Calculated properties

formula, space group, system, theory, remark, result, observed
VHf2S6, "R-3, rhombohedral", "2D sheet, number of layers: 1", r²SCAN+D3(BJ), -, work function 6.33 eV, -
GaAg2SrS4, -, "thin film exposing the (100) face, ~10 Å thick, indexed on the ordered crystal's axes, outermost S replaced by Se", GGA-PBEsol, -, density of states within about 0.2 eV of the Fermi level 0.444 states/eV per atom, -
SnCd3Se4, "I-42m, tetragonal", "aluminum atom occupying a tin lattice site (Al_{Sn}), 1/4 substitution", r²SCAN, -, substitution energy -0.70 eV, -
TlAt, "Fm-3m, cubic", "neutral antisite thallium on the astatine sublattice (Tl_{At}), thallium-rich, 32 atoms/cell", r²SCAN, doubtful: the cell's symmetry or starting geometry may have kept it from a lower structure, formation energy 1.78 eV, -
Al2Ga3SbN3As3, "P31m, trigonal", "(10-10) surface, 5.1 Å thick film", HSEsol, -, electron affinity 3.99 eV, -
Hf2ZrIr9, P4/mmm, -, PET-OMat-S (machine-learned potential), -, bulk modulus 268 GPa, -
AgCaSr, "C2/m, monoclinic", "(001) surface, 14.5 Å thick film", r²SCAN+SOC, -, work function 2.70 eV, -
VIr7, Fm-3m, "neutral O interstitial, 32-atom cell, Ir-rich", OFR2, doubtful: it includes the strain energy of another functional's geometry, formation energy 0.57 eV, -
LuYO4, Cm, "(010) surface, 5.4 Å film", HSE, -, theoretical band gap 3.42 eV, -
Ni2Sr2S5O, "Amm2, orthorhombic", -, LDA, doubtful: it includes the strain energy of another functional's geometry, energy of mixing from SrNiO3 and SrNiS3 in the P63/mmc structure 31.39 meV/atom, -
Ga4Ag8Sr, "P-1, triclinic", "copper atom occupying a silver lattice site (Cu_{Ag}) (10-fold site), 1/16 substitution", r²SCAN, -, density of states within about 0.4 eV of the Fermi level 0.287 states/eV per atom, -
NaCl-type GaN, -, -, HSE, -, theoretical widest gap near the Fermi level 1.902 eV; theoretical gap between filled and empty levels 1.902 eV, "GaN (phase not stated): band gap = 3.5 eV (300 K, direct, approximate)"